First-principles data

We ran PBEsol ΔSCF on r2SCAN+rVV10 geometries on an O atom (in ClMoO2; bonded to Mo; accepting an H bond from S; one of 2 alike) of the adsorbed product of the step S-H* + MoO2Cl2 → S-MoO2Cl* + HCl on zinc-blende ZnS(110), with one H2S for each top Zn, a third of them split into SH and H (coverage 0.82 per nm²) (remark: its lab check passed, but had no case like this; the surface is metastable, as it has a lower form; the product may have lower forms; less sure, as electrons probably drifted into a level that the hole pulls down) and found that its O 1s XPS binding energy referred to the vacuum level of the surface before adsorption and calibrated to a single measured peak is 535.62 eV.
We ran HSE06 on Au diffusing interstitially in β-silicon nitride (P63/m) (path: the lowest for long-range travel along one line, charge -1) (remark: not checked against measurements) and found that its lowest eigenvalue of the saddle-point elastic dipole tensor relative to the orientation-averaged ground state (positive for lattice expansion) is -1.5 eV, its intermediate principal component of the activation elastic dipole, saddle point minus orientation-averaged ground state (positive if it expands the crystal) is 0.1 eV and its largest principal value of the saddle-point elastic dipole tensor relative to the orientationally averaged ground-state dipole tensor (positive for lattice expansion) is 0.1 eV.
We ran PBE0-D3(BJ)//ωB97X-D3(BJ) on the gas-phase reaction Si(CH3)3(N(CH3)2) + Si(CH3)(OSiH3)3 → Si(CH3)4 + Si(OSiH3)3(N(CH3)2) (second reactant: a molecular model of a methyl; surface modeled: a low-k organosilicate) (remark: not checked against measurements) and found that its enthalpy change of the reaction at 298 K is -8.7 kJ/mol.
We ran LDA on zinc blende ZnO doped with 33.3% Cd on the cation sites (zero pressure, one Zn32Cd16O48 SQS) (remark: not checked against measurements) and found that its a-axis lattice constant is 4.648 angstrom.
We ran r2SCAN+rVV10 on the reaction O-H* + MoOCl4 → O-MoOCl3* + HCl at a full inhibitor layer of trimethoxy(propyl)silane (bound by Si(nPr)(OMe)3 + H* → SiC5H13O2* + CH4O; 2.8 per nm²) on amorphous SiO2 with 4.1 OH per 100 Å² of surface (in-plane cell area 1.45 nm²) (remark: one patch of a glass that a learned potential made; the slab has a lower form) and found that its interatomic distance between the reacting hydrogen and chlorine atoms at the transition state is 1.37 angstrom, its interatomic distance between the reacting molybdenum and oxygen atoms at the transition state is 2.13 angstrom, its interatomic distance between the reacting oxygen and hydrogen atoms at the transition state is 1.54 angstrom and its interatomic distance between the reacting molybdenum and chlorine atoms at the transition state is 2.60 angstrom.
When the gas-phase dissociation Ta(NtBu)Br3 → TaBr3 + NtBu is calculated with B2GP-PLYP-D3(BJ)//ωB97X-D3(BJ) (remark: not checked against measurements; a ground state's spin is unsure), the bond dissociation energy at 0 K is 6.85 eV.
We ran r2SCAN+rVV10 on a single Cu adatom on Ru(1 ML, pseudomorphic)/Mo(110) (remark: not checked against measurements; the added element's arrangement is assumed) and found that its lowest-barrier direction's hop activation energy is 0.615 eV and its adatom–substrate atom exchange barrier is 0.806 eV.
We ran HSE06 + Boltzmann transport with a constant mean free path on PdBaAs2 (Cmcm) (r2SCAN-relaxed structure, c < a < b) (remark: the same calculation in r2SCAN missed its lab check; may not be converged; so anisotropic that a polycrystal's value can lie far from the mean) and found that its ordinary Hall coefficient for B ∥ a and ωcτ ≪ 1 at 295 K (RH < 0 for electrons) is -8.05 ×10⁻¹⁰ m³/C, its weak-field ordinary Hall coefficient at 295 K with the magnetic field along the b axis is 2.65 ×10⁻¹⁰ m³/C, its low-field ordinary Hall coefficient RH at 295 K for B ∥ c is 18.6 ×10⁻¹⁰ m³/C and its direction-averaged initial slope dρ_H/dB of the ordinary Hall resistivity at 295 K (negative if electron-like) is 4.39 ×10⁻¹⁰ m³/C.
When the second transition state of attack by aqueous HF with H3O⁺ on the GeO2 model cluster GeF3-OGe(OH)3 (Ge–O cleavage pathway) (3 further explicit waters, etchant at 1 mol/L, its parts already together, associative path; at this point: Ge-F forms and H transfer) is calculated with B3LYP-D4/C-PCM, the distance between the central Ge and the leaving O is 1.772 angstrom, the imaginary frequency magnitude is 66 cm-1, the Ge···F distance for the bond being formed is 2.961 angstrom and the angle between the forming bond and the leaving-group bond is 76 deg.
We ran transition-state theory on optB88-vdW//r2SCAN+rVV10 on the reaction [C4H9S]* + TaCl5 → Cl* + [C4H9S]TaCl4 at a full inhibitor layer of butanethiol (bound by BuSH → C4H9S* + ½ H2; 6.1 per nm²) on Cu(111) (clean surface) (10 Pa gas pressure, 1.48 nm² cell) (remark: not checked against measurements; from a constrained structure, not a true saddle; the top may be a constrained point on the way into the layer; with estimated vibrations) and found that its Arrhenius Ea of the reaction from the adsorbed state at 400 °C is 4.67 eV, its log10 of the rate constant from the adsorbed state in s⁻¹ at 400 °C is -22.2 and its log10 of the reactive uptake coefficient at 400 °C is -35.0.
We ran LDA on perovskite SrTiO3 ((110) film clamped to the lattice of SrRuO3, space group Cc, pseudocubic axes a ≤ b, single domain at 0 K and fixed strain) (remark: the same calculation in r2SCAN+rVV10 missed its lab check; a very soft mode makes the permittivity uncertain normal to the film; functionals disagree over twofold along one direction; functionals disagree on how polar it is; the cell is polar, so this may be a frozen ferroelectric's response; omits the quantum motion that keeps real SrTiO3 non-polar) and found that its directionally averaged static relative permittivity εr is 980, its static dielectric constant εs normal to the film plane is 1450, its a-axis static dielectric constant is 1150, its εb(0) is 1150 and its static εr along c is 650.
We ran r2SCAN+rVV10 on the reaction O-H* + MoO2Cl2 → O-MoO2Cl* + HCl at a full inhibitor layer of butylphosphonic acid (bound by BuPO3H2 + OH* → PC4H10O3* + H2O; 5.4 per nm²) on amorphous Al2O3 with 7.2 OH per 100 Å² of surface (in-plane cell area 1.11 nm²) (remark: not checked against measurements; from a constrained structure, not a true saddle; one patch of a glass that a learned potential made; the reference layer relaxed to a lower form; the slab has a lower form) and found that its ETS relative to the separated reactants is 5.07 eV and its activation energy Ea referenced to the adsorbed state is 5.51 eV.